compound  space group  system  method  remark  result
SrAuCd  Pnma, #62  b is the shortest and c the longest lattice vector  r2SCAN  -  a-axis length 7.698 Å; unit-cell edge length b 4.566 Å; length of lattice vector c 8.905 Å
perovskite compound SrHfO$_{3}$  -  (111)-oriented film under +2% biaxial strain, space group P21/c, pseudocubic setting with a ≤ b ≤ c  r²SCAN+rVV10  not checked against measurements  cell length a 4.108 Å; cell parameter along the b axis 4.108 Å; length of lattice vector c 4.113 Å; V/Z 69.36 Å^3; average M–X–M angle between connected octahedra 158.3 deg; maximum lattice angle deviation from 90° 1.4 deg
h-BN-like Al$_{0.67}$Sc$_{0.33}$N with 8.33% B substitution on the cation sublattice, layers constrained to be planar  -  film constrained in plane to the (0001) net of the wurtzite phase, equibiaxial strain -1%, alloy modeled by one Al$_{28}$Sc$_{16}$B$_{4}$N$_{48}$ SQS  LDA  not checked against measurements  a-axis lattice parameter 3.197 Å; unit-cell dimension along the c axis 4.557 Å
perovskite compound PbTiO$_{3}$  -  epitaxial (001) film, -2% in-plane biaxial strain, P4mm symmetry, axes a$_{pc}$ ≤ b$_{pc}$  r²SCAN+rVV10  not checked against measurements  cell length a 3.906 Å; cell parameter along the b axis 3.906 Å; length of lattice vector c 4.135 Å; V/Z 63.10 Å^3; average M–X–M angle between connected octahedra 167.5 deg